Computed values

Compound; System; Theory; Remark; Result
a-InGaZnO (In:Ga:Zn = 2:1:1); "O atom (neighbours Ga at 1.87 Å (which has 4 O), Ga at 1.88 Å (4 O), In at 2.12 Å (4 O); 2.82 Å from the defect) at an O vacancy (charge +1; the missing O was bonded to 1 In, 1 Ga and 1 Zn; nearest metals Ga at 1.7 Å, In at 1.9 Å, Zn at 2.0 Å, Ga at 3.2 Å and Zn at 3.5 Å)"; HSE06 on r2SCAN geometries; "not checked against measurements; a learned potential made the glass; this form is never the stable one in HSE06"; "¹⁷O isotropic hfcc -51.5 MHz; oxygen-17 principal hyperfine parameter A of smallest magnitude -42.3 MHz; principal ¹⁷O HFCC (middle in magnitude) -42.5 MHz; principal value of A(¹⁷O) with the largest magnitude -69.6 MHz"
AsH3/a-SiO2 (dried surface, strained exposed Si, 1.4 free OH nm⁻²); not dissociated, surface concentration 0.69E14 cm-2; RPBE-D3//r2SCAN+rVV10; "the same calculation in r2SCAN+rVV10 missed its lab check; one small patch, and a learned potential made the glass; the surface is metastable, as it has a lower form"; adsorption energy (negative if bound) -0.35 eV
amorphous In-Ga-Zn oxide (In:Ga:Zn = 1:3:6); Ga atom (bonded to 4 O at 1.82 to 1.88 Å), defect-free, quenched sample 2; HSE06 on r2SCAN geometries; "such values missed their lab check; a learned potential made the glass; the sign means little, as η is near 1"; C_Q (e²qQ/h) of ⁷¹Ga -12.6 MHz
Mg atom at the [1-210]-axis symmetric tilt grain boundary on the (10-11) plane of hcp Ru; solute coverage of one atom per 0.66 nm²; GGA-PBEsol; the same calculation in r2SCAN missed its lab check; lowest segregation energy, referenced to a substitutional site in bulk Ru (negative values favour segregation) -0.32 eV